We ran PET-OMat-S (machine-learned potential) on LaCrB4 (Cmmm) and found that its bulk modulus is 176 GPa. When Mg<sub>3</sub>Y<sub>3</sub>RhAgAu (P-6) is calculated with PET-MAD-S 1.6 (machine-learned potential), the bulk modulus is 65 GPa. We ran PET-OMAD-S (machine-learned potential) on Mg2Cd3S4Se (Imm2) and found that its bulk modulus is 56 GPa. When ReFe intermetallic (Pmma) is calculated with PET-OMat-S (machine-learned potential), the bulk modulus is 272 GPa. When zirconium tantalum carbide (Zr<sub>2</sub>TaC<sub>2</sub>) (C2/c) is calculated with DFT (PBEsol), the bulk modulus is 193 GPa. We ran r2SCAN meta-GGA on Zr<sub>2</sub>BC (Cmcm) (at the lattice parameters of Zr<sub>2</sub>BN) and found that its bulk modulus is 240 GPa. We ran DFT (PBEsol) on MoW<sub>6</sub>Al intermetallic (R-3m) and found that its bulk modulus is 285 GPa. We ran r2SCAN meta-GGA on Ta<sub>2</sub>Nb<sub>2</sub>Ni<sub>5</sub> intermetallic (Immm) (at the lattice parameters of Ta<sub>2</sub>Nb<sub>2</sub>Ir<sub>5</sub>) and found that its bulk modulus is 90 GPa. When inverse Heusler Ti<sub>2</sub>FeGa is calculated with PET-OMat-S (machine-learned potential), the bulk modulus is 136 GPa. We ran HSE06 hybrid DFT on TiTaMoCo intermetallic (F-43m) and found that its bulk modulus is 216 GPa. When Pb3CdS4 (Pmn21) is calculated with PET-MAD-S 1.6 (machine-learned potential), the bulk modulus is 45 GPa. When Y2O3 (Ia-3) is measured, the bulk modulus is 145 GPa. When A-type Y2O3 (P-3m1) is calculated with SevenNet-0 (machine-learned potential), the bulk modulus is 141 GPa. We ran r2SCAN meta-GGA on cesium silver platinum fluoride (CsAgPtF<sub>6</sub>) (P312) and found that its bulk modulus is 24 GPa. When ordered Hg<sub>0.2</sub>Zn<sub>0.8</sub>S (I-4) is calculated with Stillinger-Weber (force field), the bulk modulus is 82 GPa. We ran PET-MAD-S 1.6 (machine-learned potential) on ordered In<sub>0.25</sub>Ga<sub>0.5</sub>Al<sub>0.25</sub>Sb (P-42m) and found that its bulk modulus is 46 GPa. We ran r2SCAN meta-GGA on silver tantalate (Pm-3m) and found that its bulk modulus is 228 GPa.